Task: estimate the GGA-PBEsol result for TiNbSi2 [Immm] (+0.5% biaxial strain in the (001) plane).
Answer: longest distance from Si to its first shell of neighbours 2.944 Å and strain normal to the (001) plane -0.503 %

Task: estimate the GGA-PBEsol result for Si2N2O [Cmc21] (+2% biaxial strain in the (001) plane).
Answer: longest distance from Si to its first shell of neighbours 1.751 Å and strain normal to the (001) plane -0.685 %

Q: What does r²SCAN give for IrCoGeSi [P2_1, no. 4] (under uniaxial strain of +2% in the [001] direction)?
A: The longest distance from Si to its first shell of neighbours is 3.124 Å and the mean transverse strain is -0.743 %.

Q: What does GGA-PBEsol give for SiC3 [Imm2, no. 44] (under uniaxial strain of +1% in the [100] direction)?
A: The longest distance from Si to its first shell of neighbours is 1.921 Å and the mean transverse strain is -0.087 %.

Task: estimate the r²SCAN result for Si3C2Ge [Imm2, no. 44] (biaxially strained by -1% in the (001) plane).
Answer: longest distance from Si to its first shell of neighbours 1.932 Å and strain normal to the (001) plane 0.724 %

Task: estimate the r²SCAN result for C54 TiSi2.
Answer: longest distance from Si to its first shell of neighbours 2.793 Å

Task: estimate the r²SCAN result for HfTa2ZrSi4 [Pmm2] (+1% biaxial strain in the (001) plane).
Answer: longest distance from Si to its first shell of neighbours 3.072 Å and strain normal to the (001) plane -1.310 %

Task: estimate the LDA result for Pt2GeSi [Pmc2_1, no. 26] (under uniaxial strain of +1.5% in the [010] direction).
Answer: longest distance from Si to its first shell of neighbours 2.930 Å and mean transverse strain -0.504 %

Q: What does GGA-PBE give for TiSiO4 [Cmmm]?
A: The longest distance from Si to its first shell of neighbours is 1.827 Å.

Task: estimate the GGA-PBEsol result for Ru2GeSi [P2_1, no. 4] (1.5 GPa).
Answer: longest distance from Si to its first shell of neighbours 2.987 Å and change in volume -0.681 %

Q: What does GGA-PBE give for SiGe7 [Pmm2]?
A: The longest distance from Si to its first shell of neighbours is 2.451 Å.

Task: estimate the GGA-PBE result for SnGeSi4N8 [Pm, no. 6] (biaxially strained by +3% in the (001) plane).
Answer: longest distance from Si to its first shell of neighbours 1.862 Å and strain normal to the (001) plane -2.466 %

Q: What does GGA-PBEsol give for CoNi3Si2 [P2_1/m, no. 11] (biaxially strained by +1.2% in the (001) plane)?
A: The longest distance from Si to its first shell of neighbours is 2.775 Å and the strain normal to the (001) plane is -1.051 %.

Task: estimate the LDA result for ZrTa3Si4 [Pmm2, no. 25] (8 GPa).
Answer: longest distance from Si to its first shell of neighbours 2.929 Å and change in volume -5.496 %

Task: estimate the r²SCAN result for ZrW2TiSi4 [Pmm2, no. 25] (8 GPa).
Answer: longest distance from Si to its first shell of neighbours 3.147 Å and change in volume -4.490 %

Task: estimate the GGA-PBEsol result for Ti3NiSi4 [Pm, no. 6] (7.5 GPa).
Answer: longest distance from Si to its first shell of neighbours 2.859 Å and change in volume -4.828 %

Q: What does GGA-PBE give for SrHg2Si2 [Imm2] (-1.2% biaxial strain in the (001) plane)?
A: The longest distance from Si to its first shell of neighbours is 2.743 Å and the strain normal to the (001) plane is 0.763 %.

Task: estimate the r²SCAN result for moganite (SiO2) [C2/c] (-1% uniaxial strain along [001]).
Answer: longest distance from Si to its first shell of neighbours 1.622 Å and mean transverse strain 0.029 %

Q: What does GGA-PBEsol give for HfNb3Si4 [Pmmm]?
A: The longest distance from Si to its first shell of neighbours is 3.020 Å.

Q: What does GGA-PBE give for Pt3PdGeSi3 [Pm] (+0.8% biaxial strain in the (001) plane)?
A: The longest distance from Si to its first shell of neighbours is 2.974 Å and the strain normal to the (001) plane is -0.799 %.

Task: estimate the LDA result for HfSi2N4 [Pm, no. 6] (under uniaxial strain of -3% in the [010] direction).
Answer: longest distance from Si to its first shell of neighbours 1.825 Å and mean transverse strain 0.635 %

Q: What does GGA-PBEsol give for SnSiO4 [Cmmm, no. 65] (biaxially strained by -2% in the (001) plane)?
A: The longest distance from Si to its first shell of neighbours is 1.873 Å and the strain normal to the (001) plane is 1.446 %.

Task: estimate the GGA-PBEsol result for TiTaSi4 [Amm2, no. 38] (biaxially strained by -0.75% in the (001) plane).
Answer: longest distance from Si to its first shell of neighbours 2.774 Å and strain normal to the (001) plane 0.713 %

Task: estimate the GGA-PBE result for Sn4GeSi3 [Pm, no. 6] (under uniaxial strain of -2% in the [010] direction).
Answer: longest distance from Si to its first shell of neighbours 2.741 Å and mean transverse strain 0.542 %

Q: What does r²SCAN give for PtPdSi2 [Pmn21] (-1.5% uniaxial strain along [010])?
A: The longest distance from Si to its first shell of neighbours is 2.814 Å and the mean transverse strain is 0.465 %.

Task: estimate the GGA-PBEsol result for AuSi4 [Ccce, no. 68].
Answer: longest distance from Si to its first shell of neighbours 2.582 Å

Q: What does GGA-PBE give for Ge5Si9 [C2] (+0.8% biaxial strain in the (001) plane)?
A: The longest distance from Si to its first shell of neighbours is 2.447 Å and the strain normal to the (001) plane is -0.449 %.

Q: What does GGA-PBEsol give for ZnB2CSi [Pmn2_1, no. 31] (under uniaxial strain of -1.2% in the [100] direction)?
A: The longest distance from Si to its first shell of neighbours is 2.104 Å and the mean transverse strain is 0.240 %.

Q: What does GGA-PBEsol give for TiSi [Cmmm, no. 65] (under uniaxial strain of -0.8% in the [001] direction)?
A: The longest distance from Si to its first shell of neighbours is 2.795 Å and the mean transverse strain is 0.321 %.

Q: What does GGA-PBEsol give for GeSi7 [Amm2, no. 38]?
A: The longest distance from Si to its first shell of neighbours is 2.396 Å.

Task: estimate the GGA-PBEsol result for TiNiSi4 [F222, no. 22] (10 GPa).
Answer: longest distance from Si to its first shell of neighbours 2.619 Å and change in volume -5.844 %

Q: What does r²SCAN give for WSiC2 [Cm, no. 8] (biaxially strained by -1.6% in the (001) plane)?
A: The longest distance from Si to its first shell of neighbours is 1.935 Å and the strain normal to the (001) plane is 0.905 %.